First-principles data

Crystal & Space group & Case & Method & Result \\
\hline
TiRuRhIn & #216 & (110)-oriented surface, 8.8 Å thin film & r²SCAN & surface energy σ 2.02 J/m2 \\
Na$_3$AuIn$_2$ & #227 & neutral In$_{Au}$ defect, 24-atom simulation cell & PBEsol & electronic DOS in a window of about ±0.4 eV centered on the Fermi energy 0.348 states/eV per atom \\